Simulation summary

Within r²SCAN with hybrid band edges, amorphous Sr0.6Ti0.4O1.02N0.25 on 4H-SiC (remark: a learned potential made the glass; this method failed a lab check: barrier for electrons) is found to have a conduction band offset of Sr0.6Ti0.4O1.02N0.25 with respect to 4H-SiC of 0.234 eV. Im-3m Fe(100) on I-4 ZnAl2Se4(100) was studied in r²SCAN+rVV10, where its closest atomic contact across the interface equals 2.43 Å and its interfacial dipole shift equals -1.71 eV. Within r²SCAN+rVV10, R3m InSe(0001) on Pnma Sr2Ge(100) is found to have a work per unit area to separate the interface into two free surfaces of 0.58 J/m^2, a closest atomic contact across the interface of 3.09 Å and an interfacial dipole shift of 1.90 eV. Within r2SCAN, substitutional Ga on Ge or Si sites at the Si0.75Ge0.25/Si(110) interface (areal density 1.19 × 10¹⁴ cm⁻²) (remark: the alloy is an ordered stand-in) is found to have an energy for Si-site substitution in the second Si0.75Ge0.25 atomic layer with respect to the main interfacial site of 0.00 eV, a relative energy (Ge site in bulk-like Si0.75Ge0.25 vs. main interface site) of 0.01 eV and a relative energy (Si site in bulk-like Si0.75Ge0.25 vs. main interface site) of -0.01 eV. a crystalline Ti electrode on amorphous Al2O3, with 7 interfacial O atoms per nm² was studied in r²SCAN with HSE06 band edges (remark: a learned potential made the glass; doubtful), where its p-type barrier height equals 4.873 eV. cubic Mo3Ge(110) covered by tetragonal TaO2(100) was studied in r²SCAN+rVV10, where its work per unit area to separate the interface into two free surfaces equals 2.51 J/m^2, its closest atomic contact across the interface equals 2.03 Å and its contact potential difference (CPD) equals 0.69 eV. a ZrSi2/Si(100) stack, with interfacial Pt was studied in r2SCAN, where its interface energy per unit area equals 0.57 J/m^2. Within r²SCAN+rVV10, orthorhombic LaGaO3(100) covered by tetragonal MgF2(100) is found to have a work per unit area to separate the interface into two free surfaces of 1.65 J/m^2, a closest atomic contact across the interface of 1.95 Å and an interfacial dipole shift of 1.34 eV. Within r²SCAN+rVV10, eulytine-type Bi4Ge3O12(100) covered by orthorhombic GeS(001) is found to have a work per unit area to separate the interface into two free surfaces of 0.76 J/m^2, a closest atomic contact across the interface of 1.84 Å and an interfacial dipole shift of -0.40 eV. SiO2(101) [I-42d] covered by trigonal SrMg2Bi2(10-11) was studied in r²SCAN+rVV10, where its closest atomic contact across the interface equals 1.96 Å. TiSi on ZnO(10-10) was studied in r2SCAN, where its interface energy per unit area equals 0.46 J/m^2. the tetragonal InGaAs2(100) [zincblende (110)]/cubic GaSb(110) interface was studied in r²SCAN+rVV10 (remark: not checked against measurements), where its valence band offset of InGaAs2 with respect to GaSb equals -0.55 eV and its conduction band offset of InGaAs2 with respect to GaSb equals -0.61 eV. a crystalline ScTaN2 electrode on amorphous Al2O3, with 7 interfacial O atoms per nm² was studied in r2SCAN (remark: a learned potential made the glass; this method failed its lab check), where its effective metal work function equals 5.144 eV. cubic TaN(100) covered by tetragonal MgF2(110) was studied in r²SCAN+rVV10 (remark: an idealized interface; this method failed its lab check), where its relaxed-ion inverse interface capacitance equals -4.2 m²/F and its ΔEOT (relaxed ions) equals -1.5 Å. Within r²SCAN+rVV10, tetragonal Cu2CdSnS4(001) covered by Cu3Au-type NbIr3(100) (remark: this method failed a lab check: work of separation) is found to have a work per unit area to separate the interface into two free surfaces of 2.58 J/m^2. NbCr2 on 3C-SiC(001) was studied in r2SCAN, where its interface energy per unit area equals 1.94 J/m^2. Within r2SCAN, a Zr2Rh/GaN(10-10) stack is found to have an interface energy per unit area of -0.42 J/m^2. cubic CaO(100) covered by tetragonal TiAl(101) was studied in r²SCAN+rVV10, where its closest atomic contact across the interface equals 1.89 Å and its interfacial dipole shift equals 2.83 eV. Within r²SCAN with HSE06 band edges, a W3Tl electrode on amorphous SiO2 (remark: a learned potential made the glass; doubtful) is found to have a p-type barrier height of 5.133 eV. rhombohedral BaSiF6(11-20) covered by orthorhombic Ag3Sn(001) was studied in r²SCAN+rVV10 (remark: this method failed a lab check: work of separation), where its work per unit area to separate the interface into two free surfaces equals 0.38 J/m^2. the cubic GeTe(110)/orthorhombic AlInN2(100) [wurtzite (11-20)] interface was studied in r²SCAN+rVV10 with HSE06 band edges, where its valence band offset of GeTe with respect to AlInN2 equals 1.67 eV and its conduction band offset of GeTe with respect to AlInN2 equals -0.57 eV. Within r²SCAN with hybrid band edges, the amorphous Ga0.9Si0.1O1.55–1L MoTe2 interface (remark: a learned potential made the glass; this method failed its lab check) is found to have a conduction band offset of Ga0.9Si0.1O1.55 with respect to MoTe2 of -0.039 eV and a valence band offset of MoTe2 with respect to Ga0.9Si0.1O1.55 of 3.83 eV. WTeSe on MoS2 was studied in r²SCAN+rVV10 with HSE06 band edges, where its conduction band offset of WTeSe with respect to MoS2 equals 0.245 eV. Within r²SCAN+rVV10, orthorhombic SrSnO3(010) covered by cubic AlP(110) is found to have a work per unit area to separate the interface into two free surfaces of 1.87 J/m^2, a closest atomic contact across the interface of 1.80 Å and an interfacial dipole shift of 1.56 eV.